Simulation summary

Cu3GeS4 [I-42m]
functional: r2SCAN+rVV10, with independent particles
imaginary part of the film's refractive index at 193 nm: 1.60
thin-film refractive index (n) at λ = 193 nm: 2.31

SiSe2 [I-42d], bands: hse06, direction: fastest, kelvin: 300, field: 100, length: 50
functional: ensemble Monte Carlo (on r2SCAN's valleys corrected by HSE06)
remark: with couplings borrowed from higher states
maximum of the electron velocity–field curve: 0.61 10⁷ cm/s
field E at which electron v_d reaches 90% of v_max: 170 kV/cm
electron drift velocity reduction from E_peak to 2E_peak: 10 %
electron drift velocity at 100 kV/cm: 0.45 10⁷ cm/s
average energy per electron in an electric field of 100 kV/cm: 0.060 eV
average electron transit velocity for the first 50 nm traveled in a 100 kV/cm field: 0.44 10⁷ cm/s

rhombohedral MoO3 (molybdenum(VI) oxide) [R3c, no. 161]
functional: r2SCAN meta-GGA
net magnetic moment μ: 0.00 Bohr magnetons per atom

rhombohedral BiScSe2 [R-3m, no. 166]
functional: r2SCAN+rVV10
lowest plasma energy ħω_p over all polarisations: 0.72 eV
principal plasma energy ratio ħω_p,mid/ħω_p,max: 1
integrated solar absorptance A_sol of an optically flat surface: 53 %
daylight transmittance at a film thickness of 10 nm: 37 %
localised surface plasmon Q factor (−ε_1/ε_2) for 633 nm light: 0.00
reflectance R at λ = 633 nm: 37 %

HfReC2 [P63/mmc]
functional: r2SCAN meta-GGA
remark: the magnetic order is undecided
net magnetic moment μ: 0.10 Bohr magnetons per atom

hexagonal HgInPb3Bi [P-6, no. 174]
functional: DFT-LDA
atomic volume: 27.4 Å3/atom

orthorhombic BaTiTeO6(111) slab [Pmc21, no. 26]
functional: r2SCAN+rVV10
specific surface energy: 1.26 J/m²

tetragonal Be5PoTe4 [I-4, no. 82]
functional: r2SCAN+rVV10
atomic volume: 22.9 Å3/atom

orthorhombic ordered Ga0.2Al0.8P [Cmc21, no. 36]
functional: HSE06 hybrid DFT
theoretical lowest direct bandgap: 2.58 eV
bandgap calculated with spin–orbit coupling (SOC): 2.51 eV
D_calc: 2.69 g/cm^3
signed distance to the hull of all other phases (positive above): 7 meV/atom

rhombohedral Nb2CH(0001) slab [R-3m, no. 166]
functional: r2SCAN meta-GGA
specific surface energy: 1.83 J/m²

rhombohedral Ba2NbSbO6 [R3, no. 146]
functional: r2SCAN, of the electrons alone, at long wavelengths
birefringence: 0.138
RI: 2.158

Y2BiO2 [Cmce], (112) surface
functional: r2SCAN+rVV10
specific surface energy: 1.08 J/m²

tetragonal Cs2PbGe(102) slab [P-42c, no. 112]
functional: r2SCAN meta-GGA
remark: perhaps lowered by a distortion
specific surface energy: 0.21 J/m²

orthorhombic Er2HfS5 [Pnma, no. 62]
functional: r2SCAN+rVV10
remark: 4f moments left out
net magnetic moment μ: 0.00 Bohr magnetons per atom

hexagonal Mg2WMoN4 [P-6m2, no. 187]
functional: r2SCAN meta-GGA
bulk modulus K: 272 GPa

trigonal Ho2AgIn3 [P3m1, no. 156]
functional: r2SCAN, from the Fermi surface
mean plasma frequency: 2.37 eV

orthorhombic Ti4Ta2O13 [Ima2, no. 46]
functional: r2SCANh
heat of formation: -3.21 eV/atom

monoclinic Ba4SrFeTa2O12 [Cm, no. 8]
functional: r2SCAN+U
remark: the magnetic order is undecided
net magnetic moment μ: 0.20 Bohr magnetons per atom

tetragonal HfTi2O6 [I41/amd, no. 141]
functional: r2SCAN+rVV10
atomic volume: 12.2 Å3/atom

hexagonal Sc2AsTe(10-10) slab [P63/mmc, no. 194]
functional: r2SCAN+rVV10
specific surface energy: 0.98 J/m²

monoclinic LiHgTiNbO6 [Pc, no. 7]
functional: HSE06, of the electrons alone, at long wavelengths
birefringence: 0.104
RI: 2.303

orthorhombic MnNiZn [Cmcm, no. 63]
functional: r2SCAN meta-GGA
orientationally averaged coefficient of linear thermal expansion α_L at room temperature from fully quasiharmonic r²SCAN calculations: 16.0 10⁻⁶/K
fraction of the positive contribution to thermal expansion canceled by modes with negative Grüneisen parameters at room temperature (r2SCAN): 0.00 %

tetragonal Pt5AgP [P4/mmm, no. 123]
functional: r2SCAN+rVV10
theoretical energy band gap: 0.00 eV

orthorhombic InSbS3 [Pnma, no. 62]
functional: HSEsol
atomic volume: 23.4 Å3/atom

SrPb4Se5 [R-3m]
functional: Boltzmann equation in r2SCAN+rVV10
ratio of coherence conductivity κ_c to total lattice thermal conductivity κ_L at room temperature (BTE with the r2SCAN functional): 32.21 %
lattice thermal conductivity anisotropy ratio κ_max/κ_min at room temperature (BTE, r2SCAN): 1.07
lattice contribution to the thermal conductivity along the least conducting axis at room temperature, calculated by solving the BTE with the r²SCAN functional: 0.94 W m-1 K-1
r2SCAN Boltzmann-equation mean phonon linewidth relative to frequency at room temperature: 6.85 %
orientation-averaged phonon thermal conductivity at room temperature from r²SCAN Boltzmann transport calculations: 0.99 W m-1 K-1

tetragonal TmBi2O4I [P4/mmm, no. 123]
functional: r2SCAN+rVV10
D_calc: 9.05 g/cm^3
signed distance to the hull of all other phases (positive above): -51 meV/atom

Sc5S4Cl2 [P3m1]
functional: r2SCAN with the coupling to phonons
Sommerfeld constant from r2SCAN with any spin-orbit coupling correction included: 28.05 mJ/(mol K²)

monoclinic AgCuSiTe3 [Cc, no. 9]
functional: HSE06 hybrid DFT
theoretical energy band gap: 1.22 eV

rhombohedral LuMgFeO4(0001) slab [R3m, no. 160]
functional: r2SCAN+U
remark: may be polar
specific surface energy: 1.53 J/m²

monoclinic Pt2GeP2S [P21, no. 4], pair: Ge S
functional: a learned potential, in random cells that it relaxed and DFT didn't
ordering energy ΔE_ord from a machine-learned interatomic potential, in cells optimised with that potential and not with DFT: 151 meV/atom

LiNbO3-type zinc metagermanate [R3c, no. 161]
functional: HSE06 hybrid DFT
theoretical energy band gap: 3.71 eV

Cd4Sb3As [P21], (100) surface
functional: r2SCAN+rVV10
specific surface energy: 0.54 J/m²